Simulation summary

[DFT-r2SCAN] cubic SnTe, Rh substituting for Sn, 1 in 16: calculated energy separation between the highest filled and lowest empty states = 0.000 eV
[SCAN+rVV10] As1 Ga4 In1 Sb4 (Cm), neutral Ga vacancy (site 2 of 4), 30-atom cell: calculated energy separation between the highest filled and lowest empty states = 0.000 eV
[DFT (LDA)] Ga8 P5 Sb3 (R3), neutral antisite P on the Sb sublattice, 32-atom cell: calculated energy separation between the highest filled and lowest empty states = 0.000 eV
[r2SCAN+rVV10] alpha-As2Te3 (C2/m), B substituting for Te (site 3 of 3), 1 in 18: calculated energy separation between the highest filled and lowest empty states = 0.000 eV
[DFT-r2SCAN] Ba1 Pt1 Sr1 (F-43m), Au substituting for Pt, 1 in 8: calculated energy separation between the highest filled and lowest empty states = 0.000 eV
[DFT-PBEsol] stannite-type Cu2CdSiTe4, Ir substituting for Cd, 1 in 4: calculated energy separation between the highest filled and lowest empty states = 0.000 eV
[HSE06+D3(BJ)] Al1 B1 N2 (Imm2), Zn substituting for B (site 1 of 3), 12.5% Zn: calculated energy separation between the highest filled and lowest empty states = 0.000 eV
[DFT-PBEsol] B3 BeSe, Fe substituting for Be, 1 in 27 (remark: doubtful: the run may have ended in a false, metastable or unconverged electronic or spin state): calculated energy separation between the highest filled and lowest empty states = 0.000 eV
[optB88-vdW] Al1 As2 In5 Sb4 (P1), neutral Sb vacancy (site 4 of 4), 36-atom cell: calculated energy separation between the highest filled and lowest empty states = 0.000 eV
[DFT-r2SCAN] Ba2 Se1 Te1 (P4/mmm), neutral Te vacancy, 32-atom cell: calculated energy separation between the highest filled and lowest empty states = 0.000 eV
[DFT-PBEsol] In4GaAl2N7 (Cm), Hg substituting for In (site 1 of 4), 1 in 8: calculated energy separation between the highest filled and lowest empty states = 0.000 eV
[DFT-PBEsol] Si13 Sn1 (I-4m2), neutral Si vacancy (site 3 of 7), 28-atom cell: calculated energy separation between the highest filled and lowest empty states = 0.000 eV
[DFT-PBEsol] Co3Si7 (Im-3m): calculated energy separation between the highest filled and lowest empty states = 0.156 eV
[SCAN+rVV10] CuHg2AlSe4 (I-4): calculated energy separation between the highest filled and lowest empty states = 0.000 eV
[DFT-PBEsol] chalcopyrite AgInS2 (I-42d), Rh substituting for In, 1 in 8 (remark: doubtful: the moment doesn't fit the electron count, so bands are partly filled on this k-mesh): calculated energy separation between the highest filled and lowest empty states = 0.000 eV
[HSE06+D3(BJ)] Al1 Ga7 Se5 Te3 (P3m1), Cl substituting for Se (site 2 of 5), 1 in 15: calculated energy separation between the highest filled and lowest empty states = 0.000 eV, largest single-site spin moment (m_max) = 0.048 μB
[DFT-PBEsol] Co2 O7 P2 (C2/m): calculated energy separation between the highest filled and lowest empty states = 0.000 eV
[vdW-DF-cx] O2 Sc1 Y1 (R-3m), Bi substituting for Sc, 1 in 7 (remark: doubtful: the moment doesn't fit the electron count, so bands are partly filled on this k-mesh): calculated energy separation between the highest filled and lowest empty states = 0.000 eV
[DFT-HSE06] Cl6 Ge1 Tl1 V1 (P312): calculated energy separation between the highest filled and lowest empty states = 1.746 eV, largest single-site spin moment (m_max) = 1.882 μB
[DD-RSH-CAM] Al2 Ga1 In1 O6 (R3m), Mg substituting for Ga, 1 in 4: calculated energy separation between the highest filled and lowest empty states = 3.189 eV, net μ_spin per cell = 1 μB, largest single-site spin moment (m_max) = 0.784 μB
[r2SCAN+D3(BJ)] In7NAs6 (R3m), neutral In vacancy (site 1 of 7), 42-atom cell: calculated energy separation between the highest filled and lowest empty states = 0.000 eV
[r2SCAN50] Co1 Li1 O4 P1 (C2/c), neutral antisite Co on the Li sublattice, 42-atom cell: calculated energy separation between the highest filled and lowest empty states = 6.113 eV, net μ_spin per cell = 20 μB, largest single-site spin moment (m_max) = 2.779 μB
[DD-PBE0] Br6 Cs1 Na1 Pb2 (R3), neutral Li interstitial, 30-atom cell: calculated energy separation between the highest filled and lowest empty states = 2.196 eV, net μ_spin per cell = 1 μB, largest single-site spin moment (m_max) = 0.412 μB
[DFT-HSE06] Al4 As8 Ga1 In3 (Pm), neutral As vacancy (site 8 of 8), 32-atom cell: calculated energy separation between the highest filled and lowest empty states = 0.000 eV
[CAM-B3LYP] Br1 Cl3 W1 (C2/m): calculated energy separation between the highest filled and lowest empty states = 3.986 eV
[TM] Al1 N7 Sc6 (R-3m): calculated energy separation between the highest filled and lowest empty states = 0.119 eV
[DFT-r2SCAN] Ni1 O6 Os1 Tl2 (Fm-3m) (remark: not the ground state): calculated energy separation between the highest filled and lowest empty states = 0.000 eV
[DFT-PBEsol] chalcopyrite ZnSnP2 (I-42d), Co substituting for Zn, 25% Co: calculated energy separation between the highest filled and lowest empty states = 0.000 eV
[HSE06+D3(BJ)] C1 Nb2 S1 Te1 (P3m1), As substituting for Te, 1 in 7: calculated energy separation between the highest filled and lowest empty states = 0.000 eV
[BEEF-vdW] Ag3VTe4 (Pmn21): calculated energy separation between the highest filled and lowest empty states = 0.145 eV
[DFT-HSE06] chalcopyrite CuAlS2, Ti substituting for Al, 1 in 8: calculated energy separation between the highest filled and lowest empty states = 2.096 eV, net μ_spin per cell = 1 μB, largest single-site spin moment (m_max) = 0.843 μB
[DFT-PBEsol] pyrite-type PdSe2, Lu substituting for Pd, 1 in 8: calculated energy separation between the highest filled and lowest empty states = 0.000 eV